Computed values

Mg3 Nb2 O8(001) [Cmce], terminated by a half-occupied layer of Mg2O2 over O, Nb, MgO4, Nb, O and Mg2O2, from the bulk band edges by DFT-HSE06 -> ionization potential 7.52 eV
stannite-type Cu2CdGeTe4(110), terminated by CdGeTe2 over Te, from the bulk band edges by r2SCAN+rVV10 -> ionization potential 5.16 eV
Al1 I4 Tl1(010) [P21/c], terminated by I (out of AlI2) over I, AlI (out of AlI2) and I, from the bulk band edges by DFT-HSE06 -> ionization potential 6.95 eV
CaAl2Si2-type BaMg2As2(0001) [P-3m1], terminated by a half-occupied layer of Ba over As, from the bulk band edges by r2SCAN+rVV10 (remark: The ionisation energy lies outside the usual range, so it may be wrong) -> ionization potential 1.63 eV
Ba3 O9 Ti1 W1 Zn1(11-20) [P63mc], terminated by 2 O over O, from the bulk band edges by DFT-HSE06 -> ionization potential 6.95 eV
Ir1 O12 Sr4 Ti3(001) [P4/m], terminated by Sr2O2 over TiIrO4, from the bulk band edges by DFT-r2SCAN -> ionization potential 2.73 eV
phosphorus nitride imide(100) [P212121], terminated by H (out of NH) over N, N (out of NH) and P, from the bulk band edges by DFT-HSE06 -> ionization potential 5.46 eV
C7H9Cl4Hg2NO(010) [P-1], terminated by Hg over Cl, from the bulk band edges by DFT-HSE06 -> ionization potential 7.91 eV
Cu2 S1 Se2 Si1(100) [Cmc21], terminated by Se over Cu, from the bulk band edges by DFT-r2SCAN -> ionization potential 4.86 eV
ordered Ba0.5Sr0.5Se0.5S0.5(10-14) [R3m], terminated by BaSrSeS over BaSrSeS, from the bulk band edges by DFT-HSE06 -> ionization potential 4.94 eV
CuMnVO4 [Cmcm], (111) surface, ending in half a plane of Mn over O, from the bulk band edges by DFT-HSE06 -> ionization potential 6.21 eV
KMnF4·H2O(101) [C2/c], terminated by K over FH, from the bulk band edges by r2SCAN+U -> ionization potential 6.10 eV
WSeS [P-3m1], (0001) surface, ending in S over W, S and Se, from the bulk band edges by r2SCAN+rVV10 -> ionization potential 5.20 eV
tetragonal strontium nickel molybdate(100), terminated by O over O, from the bulk band edges by DFT-HSE06 -> ionization potential 6.96 eV
SrB2O4 [Pbcn], (102) surface, ending in half a plane of O over half a plane of B2O2, half a plane of SrO2, half a plane of B2O2, half a plane of O and Sr, from the bulk band edges by DFT-HSE06 -> ionization potential 7.85 eV
Ge3 Mg2 O8(111) [C2/m], terminated by O over GeO, from the bulk band edges by DFT-r2SCAN -> ionization potential 7.99 eV
caesium dinitramide(100) [Pca21], terminated by O over Cs and N, from the bulk band edges by DFT-r2SCAN -> ionization potential 6.57 eV
Au1 F6 Sn1(010) [P-1], terminated by F over F and F, from the bulk band edges by DFT-HSE06 -> ionization potential 9.52 eV
Cu1 S3 Sb1(0001) [R-3], terminated by 3 S over Cu, from the bulk band edges by DFT-HSE06 -> ionization potential 6.35 eV
silver tantalate(201) [P4/mbm], terminated by a half-occupied layer of AgO over O, from the bulk band edges by DFT-HSE06 -> ionization potential 6.93 eV
CrN [Cmcm], (111) surface, ending in half a plane of Cr over N, from the bulk band edges by DFT-r2SCAN -> ionization potential 4.73 eV
MnInAlTe4 [I-4], (100) surface, ending in half a plane of Te over MnInAl, from the bulk band edges by DFT-HSE06 -> ionization potential 6.37 eV
InIrSe3 [R-3], (0001) surface, ending in half a plane of In over 3 Se, from the bulk band edges by DFT-HSE06 -> ionization potential 5.17 eV
Br13 Cu4 Rb3 Tm2(100) [Pn-3], terminated by Br (out of Rb3Br5) over 2 Cu, from the bulk band edges by r2SCAN+rVV10 (remark: 4f levels left out) -> ionization potential 5.68 eV